{"formula": "Cu2ZnSnS4", "sg": "Pmn21", "xc": "DFT (LDA)", "structural energy difference relative to the I4̄ form [meV/atom]": 9.76}
{"formula": "tetragonal Ru₇Nb₂Ta₅", "sg": "P4/mmm", "case": "+3% biaxial strain in the (001) plane", "xc": "DFT-PBEsol", "mean atomic volume [Å^3/atom]": 16}
{"formula": "MgO", "sg": "Fm-3m", "case": "-1.6% biaxial strain in the (111) plane", "xc": "PET-OMat-S (machine-learned potential)", "total energy per atom referenced to zero strain [meV/atom]": 6.041, "mean biaxial stress (tension positive) [GPa]": -6.396}
{"formula": "tetragonal Co₂LaB₂", "sg": "I4/mmm", "xc": "MS2", "electronic density of states near the Fermi level (within about 0.2 eV) [states/eV per atom]": 0.414}
{"formula": "hexagonal copper(I) bromide (CuBr)", "sg": "P6₃mc", "case": "on the lattice of CuCl", "xc": "DFT (r2SCAN)", "average nearest-neighbor distance [Å]": 2.303, "average distance from the Br site to its 4 nearest neighbors [Å]": 2.320}
{"formula": "trigonal SnInAg₂", "sg": "P3m1", "case": "+1% biaxial strain in the (0001) plane", "xc": "DFT-PBEsol", "remark": "doubtful", "electronic density of states near the Fermi level (within about 0.2 eV) [states/eV per atom]": 0.333}
{"formula": "TaNbW2", "sg": "F-43m", "case": "at 3 GPa", "xc": "DFT-PBEsol", "electronic density of states near the Fermi level (within about 0.2 eV) [states/eV per atom]": 0.643, "average v_F [10⁵ m/s]": 7.303}
{"formula": "monoclinic GeSi₂N₄", "sg": "P2₁/m", "case": "+1% uniaxial strain along [010]", "xc": "HSE06@PBE", "computed band gap [eV]": 5.1}
{"formula": "CdI2-type magnesium bromide", "sg": "P3̄m1", "xc": "PBEsol+D3", "elastic stiffness constant C33 [GPa]": 33.57, "elastic stiffness constant C44 [GPa]": 9.56, "Voigt-Reuss-Hill Poisson ratio ν_VRH": 0.253}
{"formula": "rhombohedral ordered CdS₀.₆Se₀.₄", "sg": "R3m", "case": "+2% biaxial strain in the (0001) plane", "xc": "PET-MAD-S 1.6 (machine-learned potential)", "mean atomic volume [Å^3/atom]": 27}
{"formula": "Y2In2AlN5", "sg": "R-3m", "case": "+1% biaxial strain in the (0001) plane", "xc": "DFT-PBEsol", "relative change in the (0001) interplanar spacing [%]": -0.563}
{"formula": "triclinic MnCuO₂", "sg": "P1̄", "case": "+1.2% biaxial strain in the (100) plane", "xc": "vdW-DF-cx", "CBM effective mass [m_e]": 0.91}
{"formula": "tetragonal GeHf₃O₈", "sg": "P4̄m2", "xc": "DFT-PBEsol", "calculated density [g/cm^3]": 3.727, "average nearest-neighbor distance [Å]": 1.849, "a [Å]": 6.142, "lattice parameter c [Å]": 8.692, "average distance from the Hf site to its 4 nearest neighbors [Å]": 1.928}
{"formula": "In4Al2P3Sb3", "sg": "Cm", "case": "+2.4% uniaxial strain along [100]", "xc": "DFT (r2SCAN)", "largest P–ligand distance in the first coordination shell [Å]": 2.610, "average lateral strain [%]": -0.639}
{"formula": "tetragonal HfLi₅NAs₂", "sg": "P4/mmm", "xc": "DFT (r2SCAN)", "enthalpy of formation [eV/atom]": -0.9}
{"formula": "tetragonal BiLiCa", "sg": "P4/nmm", "xc": "RPBE+D3", "mean atomic volume [Å^3/atom]": 27}
{"formula": "orthorhombic CoPdLa₂Si₄", "sg": "Amm2", "xc": "DFT-PBEsol", "calculated density [g/cm^3]": 6.282, "average nearest-neighbor distance [Å]": 2.520, "a [Å]": 6.515, "length of lattice vector b [Å]": 3.927, "lattice parameter c [Å]": 11.48, "average distance from the Co site to its 6 nearest neighbors [Å]": 2.338}
{"formula": "monoclinic ordered GeSe₀.₇₅Te₀.₂₅", "sg": "Pm", "xc": "HSE06@PBE", "computed minimum direct energy gap [eV]": 1.005}
{"formula": "AgSn2AsBr2", "sg": "P-6m2", "xc": "DFT-PBEsol", "remark": "doubtful: the cell is unstable against strain in DFT", "elastic stiffness constant C11 [GPa]": 54.13, "elastic stiffness constant C12 [GPa]": 30.27, "elastic stiffness constant C13 [GPa]": 35.02, "elastic stiffness constant C33 [GPa]": 94.93, "elastic stiffness constant C44 [GPa]": -21.08}
{"formula": "trigonal ordered Ga₀.₅Al₀.₅N", "sg": "P3m1", "case": "-0.5% biaxial strain in the (0001) plane", "xc": "DFT-PBEsol", "a [Å]": 3.132, "lattice parameter c [Å]": 10.21, "calculated density [g/cm^3]": 4.774, "average nearest-neighbor distance [Å]": 1.908, "minimum first-shell coordination distance d_min of Ga [Å]": 1.925, "largest Ga–ligand distance in the first coordination shell [Å]": 1.962}
{"formula": "trigonal ZnCd₂SeTe₂", "sg": "P3m1", "case": "+1.5% biaxial strain in the (0001) plane", "xc": "DFT (r2SCAN)", "remark": "without LO-TO splitting", "highest-frequency Γ mode without LO–TO splitting [1/cm]": 187}
{"formula": "V2TaWC4", "sg": "C2/m", "xc": "LDA (VWN)", "computed band gap [eV]": 0.0}
{"formula": "monoclinic SnRuSr₂O₆", "sg": "C2/m", "case": "+2% biaxial strain in the (100) plane", "xc": "MACE-MPA-0 (machine-learned potential)", "total energy per atom referenced to zero strain [meV/atom]": 8.042, "mean biaxial stress (tension positive) [GPa]": 4.736}
{"formula": "TiN", "sg": "Fm-3m", "case": "on the lattice of ZrN", "xc": "MS2", "electronic density of states near the Fermi level (within about 0.2 eV) [states/eV per atom]": 0.584, "average v_F [10⁵ m/s]": 5.562}